Simulation summary

Cu3Au-type Cu3Pt, Ag on the Cu site (Ag_Cu), 1 in 24 by PBEsol → lattice constant a 3.685 Å, mean distance from the doped site to its 12 nearest neighbours 2.654 Å, change in volume per atom 1.363 %
Hf2ZrC3 in P-3m1, Ti substituting for Zr, 1 in 4 by PBE → density of states within about 0.4 eV of the Fermi level 0.149 states/eV per atom